DFT-r2SCAN predicts that a Ge–H defect pair (Ge_{Si}–H_{i}) in β-Si3N4 (space group P6_3/m) (charge state -1) has a N Bader charge averaged over 2 atoms located 3.3 Å from the center of the defect of -2.33 e and a net Bader charge of one silicon atom located 3.3 Å from the centre of the defect of 3.12 e.